formula	system	functional	remark	nuclear quadrupole coupling constant C_Q of ⁷¹Ga [MHz]
amorphous InGaZnO4 of low density (5.53 g/cm³)	Ga atom (bonded to 4 O; 3.74 Å from the defect) at interstitial H (charge +1; as a hydroxyl; nearest metals Zn at 2.5 Å, Ga at 2.5 Å, Zn at 2.5 Å, Ga at 2.7 Å and Zn at 3.0 Å)	HSE06 on r2SCAN geometries	such values missed their lab check; a learned potential made the glass	22.3